Simulation summary

PBEsol predicts that RbKMg2BiSb [Imm2] has a Voigt–Reuss–Hill shear modulus of 13.26 GPa, an E_VRH of 33.00 GPa, a highest Γ-point phonon frequency of the simulation cell of 258.0 cm^-1, an enthalpy of mixing ΔH_mix from the P4mm end members RbKMg2Bi2 and RbKMg2Sb2 of 1.357 meV atom⁻¹, a ν (Hill average) of 0.244 and a longitudinal sound speed in the polycrystalline material of 3.057 km/s.